DFT results

amorphous 2:1:2 indium-gallium-zinc oxide, In atom (with a share of the trapped electrons; neighbours O at 2.09, 2.15, 2.26 and 2.35 Å; nearest metal In at 2.81 Å; 2.55 Å from the defect) at interstitial H (charge -1; as a hydroxyl; nearest metals Zn at 2.3 Å, Zn at 2.4 Å, In at 2.5 Å, In at 2.7 Å and In at 3.3 Å); HSE06 ΔSCF on r2SCAN geometries (remark: not checked against measurements; a learned potential made the glass; metals trap two of the electrons, and in HSE06 such forms are almost never as stable as charge +1; includes a lasting rearrangement of the glass; without the cell's charged background, about 0.2 eV higher per unit of positive charge); In 3d binding energy relative to the average for indium in the defect-free film -0.45 eV